rhombohedral gallium tin iodide Ga2SnI6 [R3, No. 146], free-standing 2D crystal, 4 layers thick by HSE06+D3 => average nearest-neighbor distance 2.635 angstrom, thickness between the outermost atoms 28.24 angstrom, average interlayer distance d 7.993 angstrom